Calculated properties

According to harmonic transition-state theory on RPBE//rev-vdW-DF2, the reaction NiCp(NO)* → Ni(Cp)* + NO* on Al/Ni-terminated NiAl(110) precovered with 4.3 C2H5 per nm² (periodic surface cell of 0.94 square nanometres) (remark: the barrier may be too high, as the path starts above the reactants' lowest state; the layer rearranges into a higher form than its reference, and a lower one may exist; may be too fast, as any rise to the separated fragments isn't counted) has a log10 of the reactive sticking probability at 300 °C, assuming no blocking by the layer of -21.2.
According to r2SCAN+rVV10, a bilayer of GaSe-type Ga2SSe (S-Ga-Ga-Se from the bottom) on ZrS2 sliding from AbC AbbA to AbC BccB stacking (bottom-up stacking notation, uppercase anions, strained into a commensurate 1×1 cell) (remark: not checked against measurements) has an in-plane lattice constant of 3.670 Å, a ZrS2 layer strain (biaxial) of -0.18 %, a biaxial strain of the GaSe-type Ga2SSe (S-Ga-Ga-Se from the bottom) layer of 0.16 %, a magnitude of the electrostatic potential step across a lone GaSe-type Ga2SSe layer on this lattice of 0.215 V, a change in the vacuum-to-vacuum electric potential difference, top minus bottom of -13.9 mV and an out-of-plane 2D switchable polarisation (magnitude of ΔP_z/2) of 0.061 pC/m.
According to r2SCAN on HSE06 geometries, a Ba–Ta defect pair (Ba(Hf)–Ta(Hf)) in m-HfO2 (charge -2, spin 1/2, about C1 symmetry, nucleus: Ta with 7 O at 1.94 to 2.35 Å, part of the defect and with the most spin) has a ∫(ρ↑ − ρ↓) dV over the atom's Voronoi cell of 0.630 electrons.
At the DD-r2SCAN level, a Mg–H defect pair (Mg(Ga)–H(i)) in GaAs (charge-state-specific ground-state geometry) (remark: the pair may not be bound) shows a P_min (q = -2, E_F at VBM), lowest principal value of the elastic dipole tensor P_ij (P > 0 for expansion) of 2.0 eV, an elastic dipole tensor, middle principal component, q = -2, E_F at VBM, positive if the defect expands the lattice of 6.1 eV and a most positive principal value of the elastic dipole tensor for charge state -2, Fermi level pinned at the VBM (positive for an expansive defect) of 6.4 eV.
According to r2SCAN with a full core hole, an O atom (neighbours Zn at 1.90 Å (which has 3 O), Zn at 1.95 Å (4 O), Zn at 1.98 Å (4 O), Zn at 2.09 Å (4 O); 2.61 Å from the defect) at an O vacancy (charge +2; the missing O was bonded to 2 In and 2 Zn; nearest metals Zn at 2.1 Å, In at 2.2 Å, In at 2.6 Å, Zn at 2.8 Å and Zn at 3.1 Å) in amorphous 5:1:6 indium-gallium-zinc oxide (spectral broadening 1 eV, measured ZnO peak used as the energy calibration standard) (remark: such values missed their lab check; a learned potential made the glass) has a rising-edge energy at 0.25 Mb in the O K-edge absorption spectrum of 532.15 eV, a center of mass of the O K-edge XAS spectrum between 528 and 548 eV of 538.44 eV, an E_peak (O K-edge XAS, peak 1 of 2) of 535.1 eV and an absorption peak position E_peak at the O K edge (peak 2 of 2) of 539.0 eV.
At the r2SCAN level, an ordered alloy with As on 1 of 16 Mo sites in Mo (space group Im-3m) (neutral Mo15As cell of symmetry Pm-3m) (remark: good to about 1 Å³) shows a ΔV per As atom vs. the undoped host of -1.6 Å3.
According to r2SCAN, a Ga atom (bonded to 5 O; to 4 O without the defect; 3.73 Å from the defect) at interstitial H (charge +1; as a hydroxyl; nearest metals Ga at 2.5 Å, Ga at 2.6 Å, Ga at 2.6 Å, Zn at 2.7 Å and In at 2.8 Å) in amorphous 2:3:1 indium-gallium-zinc oxide (remark: not checked against measurements; a learned potential made the glass; without the cell's charged background, about 0.2 eV higher per unit of positive charge; with the core hole its sign may differ) has an initial-state Ga 1s core-level binding energy shift relative to the Ga average in the defect-free film of 0.14 eV and a Ga 1s BE shift (initial state only, same atom, defective minus pristine) of 0.15 eV.
According to transition-state theory on HSE06-D3(BJ)//r2SCAN+rVV10, the reaction H2(g) + CH3* → H* + CH4(g) (exchange with a surface group; the molecule's H atom bonds to the surface group's C atom, and the rest of the molecule stays on the surface) at a surface Al atom on otherwise bare AlSb(110) (H adsorbed on a neighbouring Sb atom, 1.61 nm² slab cell) (remark: not checked against measurements) has a log10 of the number of barrier crossings per second per free site from the gas at 1 Torr, 400 °C of -5.7, a log10 of the number of barrier crossings per second per free site from the gas at 1 Torr, 550 °C of -4.1 and a log10 of the number of barrier crossings per second per free site from the gas at 1 Torr, 700 °C of -3.0.
At the LDA level, polar orthorhombic (Pca21) ZrO2 with La on 6.25% of the cation sites and compensating vacancies on 1.56% of the O sites (in-plane lattice fixed to the polar phase's (001) plane at -3% biaxial strain, most stable orientation of this phase, one Zr30La2O63 special quasirandom structure) (remark: not checked against measurements) shows an energy referenced to the polar Pca21 film of -55.7 meV per formula unit.
At the harmonic transition-state theory on optB88-vdW//rev-vdW-DF2 level, SiH2I2(ads) → SiH2I(ads) + I(ads) on NbSi2(10-12) (Si termination, F precoverage 16.3 nm⁻²) (periodic surface cell of 1.53 square nanometres) (remark: the same calculation in rev-vdW-DF2 missed its lab check on clean surfaces' barriers; the surface itself rearranges; the layer rearranges into a higher form than its reference, and a lower one may exist; an adsorbed state may be short-lived; the layer has a lower arrangement that the search missed; may include a further rebuilding of the surface; only an estimate, as no saddle converged) shows a log10 of the backward rate constant in site⁻¹ s⁻¹ at 300 °C and unit coverages of 0.3.
At the r2SCAN level, an interstitial Co in phosphosilicate glass, one P to every eight Si (q = 0, cell-to-cell mean) (remark: the glass is a bond-switching model) shows a Bader charge of Co at the transition state of migration of 0.88 e, a N↑ − N↓ at the saddle point of migration of 3 Bohr magnetons, a closest-atom distance from Co in the transition-state configuration for migration of 1.93 Å and a distortion energy of the amorphous matrix at the saddle point for migration of 5.66 eV.
According to LDA on r2SCAN+rVV10 geometries, a shorted capacitor of polar (Pca21) Hf0.5Zr0.5O2 (001) between W(110) electrodes (8 cation planes thick, ordered alloy, bcc W strained to fit the film, abrupt single-domain model, polarization counted from cubic fluorite, with Ru in place of the metal of the electrode's first plane at its top interface) (remark: not checked against measurements; an electrode reconstructed; such voltages were far off in lab checks, mostly with the wrong sign) has a top-minus-bottom electron barrier asymmetry at D = 0, expressed as a voltage of 0.35 V.